[HSE06 on r2SCAN geometries] silicon-doped AlP (F-43m) with a dopant concentration of 7.6×10²⁰ atoms/cm³ (3.12% of the phosphorus replaced), neutral dopants in a periodic supercell, lattice constants fixed at the undoped r2SCAN values, -43m site symmetry, without SOC (remark: not checked against measurements; another form is close in energy, and other methods may prefer it; unreliable, as the coarse k-mesh may polarize the carriers falsely; its carriers are neither clearly free nor bound): spin splitting of the conduction band edge (minority minus majority) = 0.006 eV